Calculated properties

r2SCAN meta-GGA predicts that a neutral Hf-site vacancy in AlB2-type HfB₂ (supercell of 24 atoms, under hafnium-rich conditions) has an E_f of 5.46 eV.

PET-OMat-S (machine-learned potential) predicts that In4AsSb3 in P-43m has a volume per atom of 34.8 A^3/atom.

DFT (PBE) predicts that Ge substituting for P (site 2 of 3) in Nb4AsP3 in Cc (1 in 12) has a cell length a of 9.599 angstrom, a b of 9.599 angstrom, a unit-cell edge length c of 6.223 angstrom, an average nearest-neighbor distance at the 6-coordinate dopant site of 2.631 angstrom and a ΔV_atom/V_atom of 0.645 %.

DFT (PBE) predicts that rhombohedral Nb₄C₃ in R3m has an average DOS within approximately ±0.2 eV of the Fermi level of 0.444 states/eV per atom.

r2SCAN meta-GGA gives a neutral N-site vacancy (site 1 of 3) in trigonal Zr₆CN₅ in P-3m1 (36-site supercell) an average DOS within approximately ±0.4 eV of the Fermi level of 0.283 states/eV per atom.

rVV10 gives a sheet of SnGe3I8 in R-3m (2 layers) an average distance from each atom to its closest neighbor of 3.070 angstrom, a thickness excluding van der Waals radii of 10.63 angstrom and a mean layer spacing of 6.963 angstrom.

r2SCAN meta-GGA gives the (11-20) surface of ZrMoN2 in P-6m2 (6.0 Å film) a work function of 3.57 eV.

DFT-LDA gives orthorhombic In₂AlNAs₂ in Imm2 an average DOS within approximately ±0.4 eV of the Fermi level of 0.092 states/eV per atom.

DFT (PBE) predicts that hexagonal GeSb₂Te₄(10-11) (3.7 Å thick) has a work function of 4.88 eV.

DFT (PBE) gives the (110) surface of MgHfN2 in I-42d (5.1 Å film) an EA of 2.69 eV.

r2SCAN meta-GGA gives tetragonal Ti₂ZrCN₂(110) in I4mm (6.6 Å thick) a work function of 2.86 eV.

DFT (PBEsol) predicts that hexagonal MoPb₂(0001) in P6₄22 (5.0 Å thick) has an average distance from each atom to its closest neighbor of 2.767 angstrom, a slab thickness between the outermost nuclei of 2.934 angstrom and a minimum atomic pair distance r_min of 2.132 angstrom.